Computed values

| Formula | Symmetry | Case | Theory | Remark | Result |
|---|---|---|---|---|---|
| BeSeO$_{3}$·H$_{2}$O | P2$_{1}$2$_{1}$2$_{1}$, No. 19 | C$_\text{O}$ center, site 4a at 0.21 0.83 0.88 | DFT-HSE06 | - | (+4/+3) defect level above the top of the valence band 0.71 eV; (+4/+3) defect level below the bottom of the conduction band 5.87 eV; (+3/+2) defect level above the top of the valence band 0.75 eV; (+3/+2) defect level below the bottom of the conduction band 5.83 eV; (+2/+1) defect level above the top of the valence band 1.75 eV; (+2/+1) defect level below the bottom of the conduction band 4.82 eV |
| luberoite (Pt$_{5}$Se$_{4}$) | - | dilute-limit P incorporation | DFT-r2SCAN | it replaces Se | enthalpy of solution at saturation 0.27 eV; change in volume on solute incorporation -4.3 Å³ per solute atom |